Simulation summary

NiSe₆F₂ (space group C2/m, #12)
functional: BEEF-vdW
electron effective mass: 1.17 m_e

Na2AgAuPb2Se4 (space group P-1)
functional: r²SCAN
electron effective mass: 0.32 m_e

K2MgGeS4 (space group I-42m)
functional: WC
remark: doubtful
electron effective mass: 0.87 m_e

ZnCd₄Se₂S₂Te (space group C2, #5)
functional: GGA-PBEsol
electron effective mass: 0.07 m_e

Ge₂Sb₂Se₅ (space group P3̄m1, #164)
functional: r²SCAN
electron effective mass: 0.16 m_e

OsRb₂O₂F₄ (space group C2/m, #12)
functional: r²SCAN
remark: doubtful
electron effective mass: 4.71 m_e

CrSeI (space group P2₁/m, #11), sheet, layer count 1
functional: HSE12s
electron effective mass: 0.50 m_e

Tl₂SeCl₂Br₄ (space group I4/m, #87)
functional: GGA-PBEsol
electron effective mass: 0.37 m_e

MnZrSrBaO₆ (space group F4̄3m, #216)
functional: r²SCAN
remark: not the ground state; doubtful
electron effective mass: 0.50 m_e

Mg₄RbCs₃P₄ (space group I4mm, #107)
functional: TASK
electron effective mass: 0.44 m_e

Cs2CdGeS3O (space group P1)
functional: HSE
electron effective mass: 0.41 m_e

BaPb4Te4S (space group Immm)
functional: GGA-PBEsol
electron effective mass: 0.16 m_e

AgCs₅O₂Te (space group P4/mmm, #123)
functional: MS2
remark: doubtful
electron effective mass: 0.61 m_e

Sr2SnI6 (space group C2/m), sheet, 1 layer
functional: LDA
electron effective mass: 0.51 m_e

CsBrClF (space group P6₃mc, #186)
functional: r²SCAN
electron effective mass: 1.15 m_e

AlScGa₄Y₂N₈ (space group Amm2, #38)
functional: GGA-PBEsol
electron effective mass: 0.24 m_e